Computed values

compound, system, method, remark, net Mo growth per cycle (300 °C) [atoms/nm²], net Si growth per cycle (300 °C) [atoms/nm²]
"thermal ALD of MoSi2 on Si-terminated hexagonal MoSi2(10-11) from Mo(N(CH3)2)4, then Si2Cl6, then H2", "doses: 10 Pa for 2 s then 100 Pa for 10 s then 100 Pa for 10 s, with 5 s purges", a mean-field microkinetic model on optB88-vdW//rev-vdW-DF2 (worse than guessing on published processes), "this model missed its lab check; growth from the precursor alone may be false; the model has no sink for the precursor's carbon, so any that stays limits growth; saturation is unsure, as dense layers rebuild the surface; unlimited, CVD-like growth from an endless supply of gas, off the film's composition, with solid MoC favoured; the precursor alone deposits more if its residues can form a compound; not yet steady", 430, 0.16